{"compound": "HfTa3C2", "space_group": "P-3m1, trigonal", "system": "face: (0 0 1), rich: C", "method": "r2SCAN meta-GGA", "minimum surface energy among (001) terminations at the C-rich end of the chemical potential range [J/m²]": 2.33, "Φ of the (001) surface (lowest-energy termination, C-rich limit) [eV]": 4.68}
{"compound": "MAX-phase Nb2GaC", "system": "face: (0 0 1), rich: C", "method": "r2SCAN meta-GGA", "minimum surface energy among (001) terminations at the C-rich end of the chemical potential range [J/m²]": 1.80, "Φ of the (001) surface (lowest-energy termination, C-rich limit) [eV]": 4.39}